{"compound": "Mg-substituted Si (Fd-3m, dopant site fraction 3.12%, dopant density 1.5×10²¹ cm⁻³)", "system": "periodic dopants in the neutral charge state, lattice vectors of the r2SCAN-relaxed undoped host", "method": "DFT (r2SCAN)", "remark": "not checked against measurements", "calculated lattice-strain contribution to the doping-induced band gap change [eV]": 0.028}
{"compound": "Ge (Fd-3m) with Ti on 1.56% of the Ge sites (6.8×10²⁰ cm⁻³)", "system": "periodic array of neutral dopants, at the undoped r2SCAN lattice", "method": "DFT (r2SCAN)", "remark": "not checked against measurements", "calculated lattice-strain contribution to the doping-induced band gap change [eV]": -0.017}